Simulation summary

| Crystal | Symmetry | Case | Method | Remark | Result |
|---|---|---|---|---|---|
| MgAg2SnSe4 | I-4 | Ga substitutional on Sn (Ga_Sn), sublattice concentration 1/4 | DFT (r2SCAN) | - | lattice constant a 6.088 Å; lattice constant c 11.63 Å; mean distance from the doped site to its 4 nearest neighbours 2.415 Å; change in volume per atom -1.733 % |
| ScPb2BiO6 | P2_1/c | - | DFT (PBEsol) | - | lattice constant a 5.801 Å; lattice constant b 5.835 Å; lattice constant c 10.06 Å |
| Hg3Zn5S4Se4 | Pm | - | DFT (r2SCAN) | - | lattice constant a 9.614 Å; lattice constant b 4.023 Å; lattice constant c 9.695 Å |
| In2Ga4As5Sb | C2 | P substitutional on As (P_As) (site 1 of 3), sublattice concentration 1/10 | DFT (r2SCAN) | - | lattice constant a 17.54 Å; lattice constant b 5.890 Å; lattice constant c 5.877 Å; mean distance from the doped site to its 4 nearest neighbours 2.464 Å; change in volume per atom -0.917 % |
| Hf2SnS5Se | - | Zr substituting for Hf (next to 6 S) in a sheet, 1 in 6 | DFT (r2SCAN) | - | lattice constant a 3.681 Å; lattice constant b 19.23 Å; height between the outermost atoms 3.224 Å; mean distance from the doped site to its 6 nearest neighbours 2.577 Å; change in area per atom 0.230 % |
| Y2ScAlN4 | C2/m | Hf substituting for Y, 1 in 8 | DFT (r2SCAN) | - | lattice constant a 10.69 Å; lattice constant b 3.241 Å; lattice constant c 5.669 Å; mean distance from the doped site to its 6 nearest neighbours 2.231 Å; change in volume per atom -1.284 % |
| TaFe | Pm-3m | Nb substitutional on Ta (Nb_Ta), sublattice concentration 1/16 | DFT (r2SCAN) | - | lattice constant a 3.063 Å; mean distance from the doped site to its 8 nearest neighbours 2.662 Å; change in volume per atom 0.111 % |
| Ca2Zn7In | C222 | - | DFT (r2SCAN) | - | lattice constant a 6.026 Å; lattice constant b 6.033 Å; lattice constant c 10.71 Å |
| MgLaPd4In2 | R-3m | - | DFT (r2SCAN) | - | lattice constant a 4.551 Å; lattice constant c 26.16 Å |
| Ca2AgZn3Sn4 | C222 | Pb substitutional on Sn (Pb_Sn) (site 2 of 3), sublattice concentration 1/12 | DFT (r2SCAN) | - | lattice constant a 6.392 Å; lattice constant b 6.425 Å; lattice constant c 11.57 Å; mean distance from the doped site to its 4 nearest neighbours 2.858 Å; change in volume per atom 0.753 % |
| HfMoSn2Se8 | C2/m | - | r²SCAN+rVV10 | not the ground state | lattice constant a 12.08 Å; lattice constant b 7.420 Å; lattice constant c 8.977 Å; density 6.322 g/cm³; mean distance to the nearest neighbour 2.629 Å; β of the conventional cell 131.7 ° |
| SrLaPt2P2 | P-3m1 | - | DFT (r2SCAN) | - | lattice constant a 4.174 Å; lattice constant c 8.595 Å; density 8.692 g/cm³; mean distance to the nearest neighbour 2.680 Å; shortest distance between two atoms 2.410 Å |